Computed values

- Ga2Ni (I4/mmm), neutral Ni vacancy, nickel chemical potential at its upper limit: DFT (r2SCAN) defect formation energy 1.36 eV
- Y2CaO4 (Pnma): DFT (r2SCAN) ρ 4.82 g cm⁻³, cohesive energy per atom 6.72 eV/atom
- Cr2GeSb4O13 (P-1): r2SCAN+U maximum local magnetic moment 2.42 Bohr magnetons, magnetic polarization J 0.00 T, energetic preference for ferromagnetism over the lowest-lying alternative ordering -5.5 meV per magnetic atom
- InTa8Te (P42/m): r2SCAN+rVV10 V/N 18.3 Å^3/atom
- MoTeO6 (P21/c), element: O, face: (0 0 1): r2SCAN+U surface V_O formation energy -0.15 eV
- NiCo4MnMgYb2 (Imma): DFT (r2SCAN) compression modulus 103 GPa
- In2Be15Mg7Te24 (P1): HSEsol maximum local magnetic moment 0.21 Bohr magnetons, magnetic polarization J 0.02 T
- Fe2Mn4V5 (R-3m), (0001) slab: DFT (r2SCAN) surface energy 2.63 J m-2
- La6Rh5 (P-31m): DFT (r2SCAN) rigidity modulus 22 GPa, modulus of elasticity in tension 60 GPa
- Al3Co (P63/mmc): DFT (r2SCAN) ρ 4.22 g cm⁻³, ΔE vs. competing phases -1 meV/atom, cohesive energy per atom 4.24 eV/atom, density of states at the Fermi energy 0.17 per eV per atom
- GaRbC9Te2 (Fmmm): DFT (r2SCAN) ρ 3.42 g cm⁻³, ΔE vs. competing phases 47 meV/atom, cohesive energy per atom 6.12 eV/atom, density of states at the Fermi energy 0.02 per eV per atom
- Nb35ReN18 (Cm): DFT (r2SCAN) total magnetic moment per atom 0.00 μB/atom